r²SCAN+rVV10 gives CrMoSe2S2 in P-6m2 an elastic constant (C11) of 174 GPa, an elastic constant (C12) of 50.0 GPa, an elastic constant (C13) of 10.1 GPa, an elastic constant (C33) of 45.3 GPa and an elastic constant (C44) of 12.7 GPa. r2SCAN predicts that Rb3TcO3 in Cmcm has a net magnetic moment of 0.00 μB per atom. r2SCAN gives Li3CuF6 in Pna21 a volume of 9.7 Å³ per atom. r²SCAN+U+rVV10 predicts that titanium fluoride (TiF) in #166 has an absorption of a small sphere in water (400 to 700 nm) of 14 μm²/μm³ and an absorption of a small sphere in water (700 to 1350 nm) of 3.3 μm²/μm³. r2SCAN gives zinc tin oxide (Zn₂Sn₃O₈) in #12 an elastic constant (C44) of 75.5 GPa, an elastic constant (C55) of 48.3 GPa, an elastic constant (C66) of 47.4 GPa, an elastic constant (C15) of -7.4 GPa, an elastic constant (C25) of -25.7 GPa and an elastic constant (C35) of -36.5 GPa. r²SCAN+rVV10 gives BaCuVTe3 in Cmcm a field gradient Vzz (Ba) of -0.22 ×10²¹ V/m², a field gradient's asymmetry (Ba) of 0.45, a quadrupole coupling size (Ba) of 1.26 MHz, a highest NQR line (Ba) of 0.653 MHz, a field gradient Vzz (Cu) of -1.44 ×10²¹ V/m² and a field gradient's asymmetry (Cu) of 0.92. r²SCAN+rVV10 gives K₂PaI₂Br₄ in #12 a mean Bader charge (K) of 0.87 e, a mean Bader charge (Pa) of 2.24 e, a mean Bader charge (I) of -0.63 e and a mean Bader charge (Br) of -0.68 e. r2SCAN gives CaNi2Si2 in I4/mmm (remark: metallic, and in good metals electrons carry most of the heat) an electronic thermal conductivity by Wiedemann Franz at 300 K of 56 W/(m K), a bulk over shear modulus of 1.82, a longitudinal sound speed of 6.49 km/s, a transverse sound speed of 3.66 km/s, a mean sound speed of 4.07 km/s, a Debye temperature of 490 K and a minimum lattice thermal conductivity of 1.3 W/(m K). r²SCAN+rVV10 predicts that sodium indium aluminum bromide (NaInAl₂Br₈) in #164 has an energy above hull of 63 meV/atom, a cohesive energy of 3.16 eV/atom and a density of 3.12 g/cm³. r2SCAN predicts that La2Th2S7 in Imm2 has a volume of 24.0 Å³ per atom. r²SCAN+rVV10 predicts that SmHCl₂ in #160 has a nearest neighbours (Sm–H) of 2.21 Å and a nearest neighbours (Sm–Cl) of 2.83 Å. r²SCAN+rVV10 gives C7H10ClN3O3S in P-1 an electron density of states mass of 9.1 m_e, an effective density of conduction states at 300 K of 6.9e+20 per cm³, a distance to the next conduction band of 0.15 eV, a hole mass of 3.6 m_e, a hole density of states mass of 4.3 m_e and an effective density of valence states at 300 K of 2.2e+20 per cm³. r2SCAN gives MnPd2Au in P4/mmm a reflectance (450 nm) of 63 %, a reflectance (550 nm) of 62 %, a reflectance (633 nm) of 58 % and a reflectance (650 nm) of 56 %. r²SCAN+rVV10 gives Rb₆InP₃S₁₄ in #15 a gap slope with pressure of 4.7 meV/GPa, a calculated gap slope with log volume of -0.09 eV, a calculated least direct gap slope with log volume of -0.11 eV and a hydrostatic bulk modulus of 18.6 GPa. r2SCAN gives V2AuC in P63/mmc a volume of 12.4 Å³ per atom. HSE06 gives thallium silver titanium selenide (TlAg₃TiSe₄) in #215 a calculated band gap of 2.17 eV.